Q: What does DFT-r2SCAN give for vanadium (V, which isn't a vacancy) on Ga's site in β-Ga2O3 [C2/m] (charge +2, on the Ga site with 4 O at 1.84 to 1.87 Å)?
A: The O Bader charge averaged over 4 atoms located 1.7 Å from the center of the defect is -1.10 e, the Ga Bader charge averaged over 2 atoms located 3.1 Å from the center of the defect is 1.92 e, the O Bader charge averaged over 3 atoms located 3.3 Å from the center of the defect is -1.29 e, the Ga Bader charge averaged over 3 atoms located 3.4 Å from the center of the defect is 2.00 e and the O Bader charge averaged over 3 atoms located 3.4 Å from the center of the defect is -1.29 e.

Task: estimate the transition-state theory on r²SCAN+rVV10 result for the reaction Hf(NMe2)4 → HfC8H24N4(H)* (in which the surface's O-H bond parts, with what it took from the surface in brackets; Hf(NMe2)4 = tetrakis(dimethylamido)hafnium) at a full inhibitor layer of trichloro(propyl)silane (bound by Si(nPr)Cl3 + H* → SiC3H7Cl2* + HCl; 2.5 per nm²) on amorphous HfO2 with 6.7 OH per nm² (1.19 nm² cell, gas at 10 Pa) (remark: not checked against measurements; one patch of a glass that a learned potential made; with estimated vibrations).
Answer: Arrhenius activation energy of the surface reaction starting from the adsorbed state at 250 °C 0.50 eV, log10 of the prefactor of the reaction from the adsorbed state in s⁻¹ at 250 °C 9.5, decadic logarithm of the rate coefficient in s⁻¹ for reaction out of the adsorbed state at 250 °C 4.7 and log10 of forward reaction events per site per second at 250 °C, disregarding the reverse reaction -3.9

Q: What does rev-vdW-DF2 give for an ordered monolayer of the thiol C11H24S (R-SH → RS* + ½ H2, R = undecyl) on bare Co(0001) surface (3.81 molecules/nm², 1 per cell) (remark: this kind of calculation missed its lab check)?
A: The height of the monolayer's topmost atom above that of the uncoated surface, excluding hydrogen atoms is 11.6 angstrom.

Task: estimate the r²SCAN+rVV10 result for a C atom (bonded to 3 H and C; one of 2 alike) of intact adsorbed 3-hexyne on bare Ru(0001) (coverage 0.99 per nm²).
Answer: bonded C–H distance 1.09 angstrom, d(C–C) 1.53 angstrom and height above the topmost non-hydrogen atom of the adsorbate-free surface 3.4 angstrom

Q: What does DFT-HSE06 give for the (Cl(C)–Oᵢ) defect complex in 4H-SiC (4H polytype, charge 0, spin 1/2, on the quasi-cubic site of C, about Cs symmetry, nucleus: Si with 4 C at 1.87 to 1.89 Å, 4.83 Å from the atom with the most spin, mean of 2 alike)?
A: The net unpaired spin inside the atomic Voronoi polyhedron is 0.009 electrons, the l = 0 projected spin population in the atom's PAW sphere is 0.003 electrons and the p contribution to the site's PAW-sphere spin magnetisation is 0.004 electrons.

Task: estimate the r²SCAN+rVV10 result for wurtzite Al₀.₆₇Sc₀.₃₃N containing 8.33 at.% indium relative to total cations (zero stress, one Al₂₈Sc₁₆In₄N₄₈ special quasirandom structure (SQS)).
Answer: clamped static relative permittivity perpendicular to the c axis 9.71 and static dielectric constant parallel to c at constant strain, ε_∥^S 13.00

Q: What does r²SCAN on r²SCAN+rVV10 geometries give for a free-standing (001) film of 2 cation layers cut from tetragonal (P42/nmc) Hf0.5Zr0.5O2 (indexed on a 3.6 × 3.6 × 5.2 Å cell, Hf and Zr in alternate planes, bare, held to its symmetry) (remark: not checked against measurements; keeps its phase only while its symmetry is held)?
A: The specific surface energy (mean of both faces) is 1.32 J/m², the energy above the bulk monoclinic (P21/c) polymorph is 1168.2 meV per cation and the abs(E_vac(top face) − E_vac(bottom face)) is 0.00 eV.

Q: What does r²SCAN+rVV10 give for a 5-atom Pt cluster on hydroxylated α-Al₂O₃(0001), with 15.3 bridging OH per nm² (most stable configuration found, no reaction with the surface) (remark: this method missed its lab check)?
A: The cluster binding energy per atom vs. separated adatoms on the surface (positive = bound) is 1.75 eV, the dissociation energy for loss of one atom as an isolated adatom is 2.48 eV, the energy per metal atom referenced to the bulk phase of the metal is 2.37 eV, the per-atom atomisation energy of the adsorbed cluster into gas-phase atoms, leaving the clean slab is 3.74 eV and the fragmentation energy into adsorbed clusters of 3 and 2 atoms is 2.89 eV.

Task: estimate the r²SCAN+rVV10 result for adsorbed Ru cluster of size n = 2 on Rh(111) (most stable configuration found, no reaction with the surface) (remark: this method missed its lab check; the slab's magnetism may be an artefact; its magnetic state differs between methods).
Answer: cluster binding energy per atom vs. separated adatoms on the surface (positive = bound) 0.26 eV, dissociation energy for loss of one atom as an isolated adatom 0.53 eV, energy per metal atom referenced to the bulk phase of the metal 1.81 eV and per-atom atomisation energy of the adsorbed cluster into gas-phase atoms, leaving the clean slab 4.86 eV

Q: What does ωB97M-V//ωB97X-D3(BJ) give for the SiHCl + H channel of gas-phase SiH₂Cl dissociation (remark: not checked against measurements)?
A: The BDE(0 K) is 2.37 eV.

Q: What does HSE06 on r²SCAN geometries give for the I2-type BSF on (0001) in hexagonal GaN [P6₃mc] (compressed by 3% perpendicular to the plane, with the work term for that constant stress included, periodic images 50 Å apart) (remark: not checked against measurements)?
A: The calculated band-gap shrinkage is 0.079 eV, the valence-band offset relative to the perfect crystal (positive when the edge is higher) is 0.020 eV, the ΔE_c relative to the perfect crystal (positive = higher in energy) is -0.059 eV and the calculated bandgap of the fault-free crystal is 3.404 eV.

Q: What does r²SCAN+rVV10 give for Te_Se defect in a free-standing 1T-SnSe₂ monolayer (remark: one charge is never the lowest in HSE06 (negative U); such values missed their lab check)?
A: The transition level ε(2+/1+) measured from the VBM is -0.30 eV, the transition level ε(2+/1+) measured down from the CBM is 1.41 eV, the vacuum-referenced (+2/+1) charge transition level is -6.64 eV, the transition level ε(1+/0) measured from the VBM is -0.16 eV, the donor ionization energy (1+/0) is 1.27 eV and the vacuum-referenced (+1/0) charge transition level is -6.50 eV.

Q: What does RPBE//rev-vdW-DF2 give for the reaction NbH3Cp2(g) + 4 SiH4(g) → NbSi2(s) + 2 cyclo[CH(SiH3)CHCHCHCH](g) + 13/2 H2(g) (remark: this method missed its lab check, putting depositions too far uphill)?
A: The reaction energy without zero-point or thermal corrections is -0.48 eV, the ΔG_rxn (200 °C, each gas at 1 bar) is -2.63 eV, the ΔG_rxn (300 °C, each gas at 1 bar) is -3.05 eV and the ΔG_rxn (400 °C, each gas at 1 bar) is -3.47 eV.

Task: estimate the DFT-r2SCAN result for a freestanding (111) thin film (t = 0.71 nm) of cubic Al₃Sc [Pm-3m] (slab of 3 atomic layers, ordered F adlayer (3.5 atoms/nm²) on the top surface).
Answer: electronic density of states D(E_F) per atom of the conducting material 0.387 states/(eV atom)

Q: What does transition-state theory on r²SCAN+rVV10 give for MoO2Cl2 adsorbed on a full inhibitor layer of phenol (bound by phenol → C6H5O* + ½ H2; 2.6 per nm²) on clean Mo(110) surface (1.54 nm² supercell, gas pressure 10 Pa) (remark: not checked against measurements; with estimated vibrations)?
A: The log10(equilibrium coverage) of the molecularly adsorbed species at 400 °C, as a fraction of sites and with reactions neglected is -6.8.

Task: estimate the PBE0-D3(BJ)//ωB97X-D3(BJ) result for the gas-phase dissociative electron attachment e⁻ + VMe2 → VMe⁻ + CH3 (remark: not checked against measurements).
Answer: thermochemical reaction threshold ΔE(0 K) 1.87 eV

Task: estimate the optB88-vdW//rev-vdW-DF2 result for CH₃CCH₂* ⟶ CH₃CCH* + H* at the Al-terminated (110) facet of γ-phase TiAl (remark: not checked against measurements).
Answer: reaction energy at infinite separation of the adsorbed species -0.75 eV

Task: estimate the r²SCAN molecular dynamics result for a recoil event initiated on the arsenic sublattice of cubic GaAs [F-43m] (4-fold coordinated by Ga, 144 atoms in the cell, 0 K, knock-on direction ≈3° from [100] and 52° from an outward bond vector, Ga atom 4.3 Å ahead and 1.9 Å off that line, one run with recoil energy 13.1 eV).
Answer: number of arsenic vacancies remaining 1, number of gallium vacancies remaining 0.00, final count of defect atoms (interstitials + shifted atoms + antisites) 2, number of same-species replacements 0.00 and final PKA displacement 5.2 angstrom

Q: What does HSE06 on r²SCAN geometries give for an O atom (bonded to 3 In; 2.94 Å from the defect) at an O vacancy holding two H (charge 0; as two H on metals; the missing O was bonded to 3 In and 1 Ga; nearest metals Ga at 1.9 Å, In at 2.3 Å, In at 2.4 Å, In at 2.8 Å and In at 3.6 Å) in amorphous InGaZnO4 of low density (5.53 g/cm³) (remark: such values missed their lab check; a learned potential made the glass; includes a lasting rearrangement of the glass)?
A: The nuclear quadrupole coupling constant C_Q of ¹⁷O is 5.81 MHz.

Task: estimate the r²SCAN+rVV10 result for dichlorobis(cyclopentadienyl)hafnium adsorbed on a full inhibitor layer of acetic acid (bound by AcOH → C2H3O2* + ½ H2; 6.7 per nm²), less one molecule per cell, on clean Cu(111) surface (cell footprint 1.48 nm²) (remark: not checked against measurements; the inhibitors move aside, over an unknown barrier).
Answer: molecular adsorption energy (negative if bound) -0.68 eV

Task: estimate the r²SCAN+rVV10 result for the reaction SiH2* → Si* + H2(g) (elimination from an adsorbed fragment; the group's H leaves with one of its own H atoms) bridging neighbouring atoms of two dimers in one row (Si and Si) on Si(001)-(2×1):H surface, apart from the reacting sites (cell cross-section 2.36 nm² parallel to the surface).
Answer: ZPE contribution to the activation energy -0.11 eV and change in the reaction energy on including ZPE, with the products fully separated -0.15 eV

Q: What does transition-state theory on rev-vdW-DF2//r²SCAN+rVV10 (no better than guessing on published processes) give for the initial uptake of Mo(CO)6 after the inhibitor benzenethiol (100 Pa; a full layer wherever it stays) on bare Mo(110) vs. amorphous Si₃N₄ (4.3 nm⁻² NH₂, 4.3 nm⁻² NH) (p_precursor = 10 Pa) (remark: this method missed its lab check on sticking probabilities; first steps on ideal surfaces, not a film's selectivity; one patch of a glass that a learned potential made; the slab has a lower form; this approach missed its lab check on selectivity; uptake on Mo(110) may be too high)?
A: The log10 uptake rate on Mo(110) minus log10 uptake rate on Si₃N₄ at 150 °C is 4.1, the log10 uptake rate on Mo(110) minus log10 uptake rate on Si₃N₄ at 250 °C is 2.7 and the log10 uptake rate on Mo(110) minus log10 uptake rate on Si₃N₄ at 350 °C is 1.7.

Q: What does r²SCAN+rVV10 give for a parallel bilayer of MoSe2 on WSe2 sliding from AbA BcB to AbA CaC stacking (stacking sequence read from the bottom up, capital letters denote anions, lattice-matched by strain) (remark: not checked against measurements)?
A: The lattice constant a is 3.303 angstrom, the WSe₂ layer biaxial strain is -0.01 %, the MoSe₂ layer biaxial strain is 0.01 %, the change in the electrostatic potential rise from the vacuum below to the vacuum above is 95.5 mV, the switchable out-of-plane polarization P_2D (half the absolute change in dipole per area) is 0.423 pC/m and the interlayer binding energy (in AbA BcB stacking) is 21.28 meV/Å².

Task: estimate the optB88-vdW//r²SCAN+rVV10 result for the reaction PhSH → SPh* + H* (by S-H scission, with the H going to the surface's N; PhSH = benzenethiol) on TiN (100), bare (cell footprint 1.16 nm²) (remark: r2SCAN+rVV10 missed its lab check on barriers).
Answer: energy barrier with respect to the adsorbed state 0.21 eV and transition-state energy relative to the separated reactants -0.97 eV

Task: estimate the HSE06 on r²SCAN+rVV10 geometries result for GaN:Mg,Ti (8.33 and 8.33 cat%, respectively), layered hexagonal structure with the layers fixed flat (zero stress, one Ga₄₀Mg₄Ti₄N₄₈ special quasirandom structure (SQS)) (remark: not checked against measurements).
Answer: total energy difference with respect to the wurtzite phase 356.8 meV per formula unit

Task: estimate the ωB97M-V//ωB97X-D3(BJ) result for gaseous C2F (name: fluoroethynyl radical) (remark: not checked against measurements).
Answer: vertical ionization energy 11.39 eV, vertical electron affinity (VEA) 2.96 eV and vertical detachment energy (VDE) of the anion 3.37 eV

Task: estimate the HISS result for an Y(Si) center in zinc-blende Si₀.₅Ge₀.₅ (chemically ordered alloy, total spin moment of 0 μ_B in the +1 charge state and 1 μ_B in the 0 charge state) (remark: one vibration describes it poorly; from an extrapolated curve; such values missed their lab check).
Answer: Huang–Rhys S of the final charge state +1 after a vertical transition at the geometry of charge state 0 47

Q: What does PBE0-D3(BJ)//ωB97X-D3(BJ) give for the gas-phase abstraction Hf(N(CH3)2)4 + H → Hf(CH3NCH2)(N(CH3)2)3 + H2 (remark: the same calculation in ωB97M-V missed its lab check on transition metals' reaction enthalpies)?
A: The Δ_rH(298 K) is -56.0 kJ/mol.

Task: estimate the HSE06 on r²SCAN geometries result for an O atom (bonded to 1 In, 1 Ga and 2 Zn at 1.88 to 2.16 Å) in amorphous 2:1:2 indium-gallium-zinc oxide (no defects, quench #4) (remark: such values missed their lab check; a learned potential made the glass).
Answer: nuclear quadrupole coupling constant C_Q of ¹⁷O 2.00 MHz

Q: What does B3LYP-D4/C-PCM give for the second transition state in the aqueous cleavage of the Si-O bond of Si(OSiH3)(OH)2-OSiH3 (a cluster model of SiO2) by water (helped by H2PO4⁻) (3 further explicit waters, etchant at 1 mol/L, associative path; at this point: H transfer)?
A: The Si(central)–O(leaving) bond length is 1.764 angstrom and the magnitude of the imaginary vibrational frequency is 571 cm⁻¹.

Task: estimate the detailed balance with unit sticking on rev-vdW-DF2 result for MoOCl₂* on the Mo/N-terminated β-Mo₂N(001) surface (remark: this method missed its lab check on binding energies; some starts fell apart, so it may be short-lived).
Answer: base-10 logarithm of the desorption rate constant in s⁻¹ at 200 °C -33.4, base-10 logarithm of the desorption rate constant in s⁻¹ at 300 °C -24.3 and base-10 logarithm of the desorption rate constant in s⁻¹ at 400 °C -17.9

Task: estimate the DFT-PBEsol result for P21/c-phase ZrO₂ with 6.25% of cation sites La, 3.12% of cation sites Ti and 1.56% of O sites vacant to compensate charge (zero stress, one Zr₂₉La₂TiO₆₃ special quasirandom structure (SQS)) (remark: not checked against measurements).
Answer: shortest lattice parameter of the pseudocubic cell 5.175 angstrom, length of the middle pseudocubic axis 5.229 angstrom and longest pseudocubic axis 5.308 angstrom